Cu$_{2}$Pt$_{3}$ in R$\bar{3}$m, at 16 GPa | r2SCAN+D3(BJ) (remark: doubtful: the average over energy may be far from the value at the Fermi level itself, and can even change the other way) | density of states within about 0.2 eV of the Fermi energy: 0.711 states/eV per atom
NbTi3C2 in Pm | r2SCAN | Nb-site bond length averaged over the 3 nearest neighbours: 2.172 Å
AlGaScN$_{3}$ in I4mm, at 2.5 GPa | r2SCAN | ΔV/V$_{0}$: -1.066 %
MnTaBa$_{2}$O$_{6}$ in Fm$\bar{3}$m | HSE06 (remark: not the ground state) | magnetization M: 0.40 μB/atom
CaMgSe2 in R3m | PBEsol | harmonic mean of the directional hole effective masses: 0.369 mₑ | G$_{VRH}$: 32.38 GPa | E$_{VRH}$: 81.61 GPa | structural energy difference relative to the R$\bar{3}$m form: 70.52 meV atom⁻¹ | Poisson's ratio (Voigt–Reuss–Hill average): 0.260
AlB2-type tantalum diboride, +1.2% (10$\bar{1}$0) biaxial strain | HSE06 | density of states within about 0.2 eV of the Fermi energy: 0.290 states/eV per atom | mean carrier speed at the Fermi energy: 10.10 10⁵ m/s | strain energy: 5.527 meV atom⁻¹ | half-trace of the in-plane stress tensor (compression negative): 7.989 GPa
SnSrS$_{3}$ in C2/m | PBEsol | V/N: 23.7 Å³/atom
RbClF6 in R-3m | PBEsol | E$_{form}$: -1.29 eV atom⁻¹
In$_{2}$Al$_{2}$PBi$_{3}$ in R3m | GAM | density of states within about 0.2 eV of the Fermi energy: 0.149 states/eV per atom
KCu4S3 in P4/mmm | HISS (remark: doubtful: the average over energy may be far from the value at the Fermi level itself, and can even change the other way) | density of states within about 0.2 eV of the Fermi energy: 0.329 states/eV per atom
In3GaAlN5 in R3m | SOGGA11-X | theoretical E$_{g}$: 3.14 eV
MgZn3Se2STe in Pm | LDA | harmonic mean of the directional hole effective masses: 0.245 mₑ
AuCu5 in P-62m | PET-OMat-S (machine-learned potential) | E$_{form}$: -0.01 eV atom⁻¹
B$_{7}$N$_{6}$Sb in R3m | PET-OMat-S (machine-learned potential) (remark: without LO-TO splitting) | highest optical phonon frequency at Γ: 1198 cm^-1
Al$_{2}$Ga$_{2}$ScN$_{5}$ in R3m | GW (G0W0 from HSE06) | theoretical lowest direct band-gap energy E$_{dir}$: 4.145 eV
Al$_{3}$Ru$_{4}$Zr in P4/mmm | MACE-MPA-0 (machine-learned potential) | elastic stiffness c44: 92.73 GPa | Poisson's ratio (Voigt–Reuss–Hill average): 0.272 | longitudinal sound velocity v$_{l}$ (polycrystalline): 6.354 km s⁻¹ | polycrystalline shear wave velocity: 3.557 km s⁻¹ | θ$_{D}$^el: 480.6 K